Task: estimate the SevenNet-l3i5 (machine-learned potential) result for cubic strontium titanium oxide (+2.4% equibiaxial strain in (111)).
Answer: E_strain 14.07 meV atom⁻¹ and avg. in-plane stress (+ = tension) 7.483 GPa

Task: estimate the PET-OMAD-S (machine-learned potential) result for Mg2Sc2Ti intermetallic (I4/mmm) ([001]–[110] shear strain: +0.75%) (remark: doubtful: it relaxed to a cell whose proportions differ from the given one's by over 8%).
Answer: E_strain 0.163 meV atom⁻¹ and shear stress component 0.326 GPa